Simulation summary

When a 2D sheet of CdO (-1.2% equibiaxial in-plane strain) is calculated with PBE, the workfunction is 4.14 eV.
We ran LDA on a 2D sheet of TiPbPBr (remark: doubtful) and found that its workfunction is 4.25 eV.
When a sheet of ZnSiS3 is calculated with HSE06 (remark: doubtful: this k-mesh is coarse for a metal), the workfunction is 5.29 eV.
We ran r2SCAN on a 2D sheet of NaGaTe2 (remark: doubtful) and found that its workfunction is 5.40 eV.
We ran PBEsol on a sheet of WS2 (remark: doubtful) and found that its workfunction is 5.60 eV.
We ran r2SCAN on a sheet of SnTiS2Se2 (remark: doubtful) and found that its workfunction is 6.16 eV.
We ran PBE on a 2D sheet of HfSn2Te3S2Se and found that its workfunction is 5.46 eV.
When a 2D sheet of Ge2P2Te (+1.2% equibiaxial in-plane strain) is calculated with LDA, the workfunction is 5.12 eV.
When a sheet of W2SeTe3 (-0.75% biaxial strain in its plane) is calculated with PBEsol (remark: doubtful), the workfunction is 4.41 eV.
When a 2D sheet of VS2 is calculated with optB88-vdW, the workfunction is 5.73 eV.
We ran PBEsol on a sheet of VSnSe4 (-0.8% biaxial strain in its plane) and found that its workfunction is 5.36 eV.
When a 2D sheet of Cr2PbGeI2 (+0.5% equibiaxial in-plane strain) is calculated with PBE (remark: doubtful), the workfunction is 4.53 eV.
We ran LAK on a 2D sheet of Si and found that its workfunction is 4.64 eV.
When a sheet of HfTiSe3Te is calculated with r2SCAN (remark: doubtful), the workfunction is 5.08 eV.
We ran LAK on a sheet of Nb4SiS4 and found that its workfunction is 5.54 eV.
When a sheet of VO2 is calculated with LDA, the workfunction is 6.65 eV.
When a 2D sheet of HfTiSe4 (uniaxial strain εxx = +4%, x ∥ shortest lattice vector) is calculated with PBE, the workfunction is 5.31 eV.
We ran LDA on a 2D sheet of HfSnSSe3 and found that its workfunction is 6.12 eV.
We ran PBE on a 2D sheet of InAlSTe2 (remark: doubtful) and found that its workfunction is 5.47 eV.
When a 2D sheet of ZrSnTe4 is calculated with r2SCAN, the workfunction is 5.36 eV.
When a sheet of ReMoS2Se2 is calculated with rev-vdW-DF2 (remark: doubtful), the workfunction is 4.32 eV.
When a 2D sheet of TaMoSeTe3 (+1% in-plane uniaxial strain perpendicular to the shortest lattice vector) is calculated with PBEsol (remark: doubtful), the workfunction is 4.88 eV.
We ran PBEsol on a sheet of NbW2S5Se (+3% uniaxial strain along a shortest lattice vector) (remark: doubtful) and found that its workfunction is 5.83 eV.
When a 2D sheet of WMoTe4 is calculated with PBEsol, the workfunction is 4.53 eV.